Compound & Symmetry & Theory & Remark & Mixing enthalpy with respect to P$\bar{6}$2m LaCO$_3$F and P$\bar{6}$2m LaSiO$_3$F [meV/atom] \\
\hline
La$_3$Si$_2$CO$_9$F$_3$ & Amm2 & SevenNet-l3i5 (machine-learned potential) & doubtful: the cell and its end members may not have kept one structure & -0.385 \\